DFT results

PBE predicts that an As dopant on a Si site (site 8 of 9) in ordered Ge0.25Si0.75 (space group P3m1) (1 in 36) has a unit-cell parameter a of 3.929 angstrom, a cell length c of 19.13 angstrom, a mean dopant–neighbour distance over the 4 closest atoms of 2.468 angstrom and a ΔV_atom/V_atom of 0.161 %.
PBEsol predicts that an As dopant on a S site (site 4 of 4) in SrB4S7 (space group Pmn21) (7.14% As) has a unit-cell parameter a of 13.16 angstrom, a b of 5.482 angstrom, a cell length c of 5.260 angstrom, a mean dopant–neighbour distance over the 2 closest atoms of 2.086 angstrom and a ΔV_atom/V_atom of 1.174 %.
PBE predicts that GeSi5 (space group P3m1) has a unit-cell parameter a of 3.904 angstrom and a cell length c of 19.11 angstrom.
PBEsol predicts that Cr3Si-type Mo3Al has a unit-cell parameter a of 4.916 angstrom. When Mo3Al (Pm-3n) is measured, a = 4.96 Å (cP8).